Calculated properties

Task: estimate the rev-vdW-DF2//r2SCAN+rVV10 result for the reaction O-H* + Mo(NMe2)4 → O-Mo(NMe2)3* + HNMe2 (Mo(NMe2)4 = tetrakis(dimethylamido)molybdenum) on a-HfO<sub>2</sub> slab with 6.7 surface OH per nm² (1.19 nm² cell) (remark: not checked against measurements; one patch of a glass that a learned potential made; the path was followed in a higher electronic state).
Answer: ΔE, separated reactants → adsorbed products -1.55 eV and byproduct desorption energy, E<sub>des</sub> 0.76 eV

Q: What does transition-state theory on ωB97M-V//r2SCAN+rVV10 give for the reaction O-H* + Ru(EtCp)2 → O-Ru(EtCp)* + EtCpH (Ru(EtCp)2 = bis(ethylcyclopentadienyl)ruthenium) at a full inhibitor layer of (dimethylamino)trimethylsilane (bound by SiMe3(NMe2) + H* → SiC3H9* + C2H7N; 2.5 per nm²) on amorphous Si<sub>2</sub>N<sub>2</sub>O slab bearing NH<sub>2</sub> (1.7 nm⁻²), OH (3.4 nm⁻²) and NH (3.4 nm⁻²) (1.18 nm² cell, gas at 10 Pa) (remark: not checked against measurements; from a constrained structure, not a true saddle; its edge-sharing tetrahedra may be unusually reactive; one patch of a glass that a learned potential made; the final products' energy is unknown; the slab has a lower form; with estimated vibrations)?
A: The log10 of the site-normalized net reaction rate in s⁻¹ at 150 °C, with competing channels neglected is -51.6, the log10 of the site-normalized net reaction rate in s⁻¹ at 250 °C, with competing channels neglected is -42.0 and the log10 of the site-normalized net reaction rate in s⁻¹ at 350 °C, with competing channels neglected is -35.5.

Q: What does rev-vdW-DF2//r2SCAN+rVV10 give for the reaction Hf(MeCp)2Me(OMe) → C14H19HfO* + H* (by C-H scission; Hf(MeCp)2Me(OMe) = methoxo(methyl)bis(methylcyclopentadienyl)hafnium) on Ru(0001) slab carrying a complete H adlayer in the fcc hollows (1.01 nm² cell) (remark: not checked against measurements)?
A: The reaction energy to the adsorbed products relative to the separated reactants (annealed surface) is 0.46 eV.

Task: estimate the transition-state theory on rev-vdW-DF2//r2SCAN+rVV10 result for the reaction C5H14NSi* + H2 → SiMe3(NMe2) + H* at a full inhibitor layer of (dimethylamino)trimethylsilane (bound by SiMe3(NMe2) → SiC5H14N* + ½ H2; 2.0 per nm²) on pristine W(110) (1.48 nm² cell, gas at 10 Pa) (remark: r2SCAN+rVV10 missed its lab check on layers' densities and losses).
Answer: Arrhenius activation energy for product desorption into the gas phase at 250 °C 0.84 eV and decadic logarithm of the rate constant for release of the gaseous product from the surface in s⁻¹ at 250 °C 10.8